Computed values

Compound & Space group & System & Method & Remark & Result \\
\hline
vanadium aluminium carbide & No. 160 & (11-20) surface plane, 4.3 Å thick & r²SCAN+D3(BJ)-ATM & - & work function 4.1 eV \\
BiRu2O6 & No. 162 & - & DFT-HSE06 & doubtful: it includes the strain energy of another functional's geometry & ΔH_f -0.8 eV atom⁻¹ \\
NiCuLaGe2 & No. 129 & - & DFT (LDA) & doubtful: it includes the strain energy of another functional's geometry & ΔH_f -0.7 eV atom⁻¹ \\
manganous sulfide & No. 119 & - & DFT-r2SCAN & - & lattice parameter along the a axis 3.947 Å; unit-cell edge length c 5.468 Å \\
AuAsTe & No. 12 & (100) surface plane, 22.9 Å thick & DFT-HSE06 & - & computed bandgap energy 0.0 eV \\
Sn2CaSe3 & No. 12 & antimony at the calcium position (Sb_Ca), 1 of 5 replaced & DFT-HSE06 & - & computed largest E_g near the Fermi energy 0.405 eV; computed electronic gap between occupied and empty levels 0.000 eV \\
IrMnHf2 & No. 123 & (110) surface plane, 6.7 Å thick & DFT-PBEsol & - & work function 4.3 eV \\
Sn6InCuAu4 & No. 1 & neutral tin vacancy (V_Sn) (next to 3 Au and 1 Cu), 24-atom supercell & OFR2 & - & D(E) averaged from about 0.4 eV below to about 0.4 eV above E_F 0.416 states/eV per atom \\
Rh2Mg & - & (10-10)-cut slab, around 13 Å in thickness & vdW-DF-C09 & - & D(E) averaged from about 0.2 eV below to about 0.2 eV above E_F 0.867 states/eV per atom \\
Li4OBr2 & No. 139 & zinc at the lithium position (Zn_Li) (10-fold site), 1 of 36 replaced & rMS-RPBEl & - & total spin magnetic moment of the cell 1 μB; max. atomic spin moment m_s 0.284 μB \\
Cr2WTa & No. 225 & (110) surface plane, 8.6 Å thick & r²SCAN+rVV10 & - & surface energy per unit area 3.6 J/m² \\
Sn4CdHgSe2Te4 & C2 & - & optB86b-vdW & doubtful: it includes the strain energy of another functional's geometry & alloy formation enthalpy from the Imm2 parent compounds Sn2HgSeTe2 and Sn2CdSeTe2 2.581 meV/atom \\
Ca5S4Se & C2/m & (010) surface, 8.0 Å film & TASK & - & electron affinity 1.0 eV \\
Zn2Ba & No. 74 & (110) surface plane, 4.2 Å thick & DFT-HSE06 & doubtful: it includes the strain energy of another functional's geometry & surface energy per unit area 0.5 J/m² \\
D024 Pt3Ti & - & silicon at the platinum position (Si_Pt) (site 2 of 2), 1 of 24 replaced & DFT-PBEsol & - & D(E) averaged from about 0.4 eV below to about 0.4 eV above E_F 0.635 states/eV per atom \\
BiNi2LaAs & No. 129 & (100) surface plane, 4.4 Å thick & DFT-PBEsol & doubtful: the cells may differ in a second way, such as a distortion that only some of them made, so their differences needn't come from the stated change & D(E) averaged from about 0.2 eV below to about 0.2 eV above E_F 0.708 states/eV per atom \\